- [Ga(C$_6$H$_4$O$_2$)(H$_2$O)$_4$]+ in water, octahedral, singlet, ligand bound by 2 phenolic O; ligand, in any protonation state: catecholate: ωB97M-V/SMD//B3LYP-D4 with 12 explicit outer waters total intrinsic atomic orbital charge on the outer waters 0.36 e
- aqueous [Ga(NH$_3$)$_2$(H$_2$O)$_4$]³⁺ ion, octahedral, spin multiplicity 1: ωB97M-V/SMD//B3LYP-D4 with 12 explicit outer waters total intrinsic atomic orbital charge on the outer waters 0.74 e